[PBE] WAlB3 (space group Cm, #8), on the lattice of CrAlB3: density of states N(E) averaged over approximately E_F ± 0.2 eV = 0.094 states/eV per atom
[r2SCAN] ZrTiH2 (space group Pmmm, #47), +3% uniaxial strain along [010]: density of states N(E) averaged over approximately E_F ± 0.2 eV = 0.481 states/eV per atom, average band velocity magnitude at E_F = 3.236 10⁵ m/s
[PBEsol] Ir2GeSi2 (space group I4/mmm), +1.5% biaxial strain in the (001) plane: density of states N(E) averaged over approximately E_F ± 0.2 eV = 0.421 states/eV per atom, E(ε) − E(0) = 6.826 meV atom⁻¹, average in-plane stress (σ_xx + σ_yy)/2 (tensile > 0) = 4.524 GPa
[LDA] Pb2CoReO6 (space group I4/m, #87): density of states N(E) averaged over approximately E_F ± 0.2 eV = 0.491 states/eV per atom, spin polarization near E_F = -37.94 %, largest single-site spin moment (m_max) = 2.397 Bohr magnetons
[r2SCAN] fcc metallic lithium: density of states N(E) averaged over approximately E_F ± 0.2 eV = 0.460 states/eV per atom, average band velocity magnitude at E_F = 8.628 10⁵ m/s
[WC] Nb3Rh (space group Pm-3n), +0.8% biaxial strain in the (001) plane: density of states N(E) averaged over approximately E_F ± 0.2 eV = 0.773 states/eV per atom
[BLYP] TiSSe, sheet: density of states N(E) averaged over approximately E_F ± 0.2 eV = 0.148 states/eV per atom
[PBE] MnPtAs (space group F-43m, #216): density of states N(E) averaged over approximately E_F ± 0.2 eV = 0.284 states/eV per atom, average band velocity magnitude at E_F = 6.237 10⁵ m/s, spin polarization near E_F = 75.33 %, G_VRH = 17.93 GPa, modulus of elasticity (Hill average) = 51.26 GPa, elastic stiffness c11 = 134.8 GPa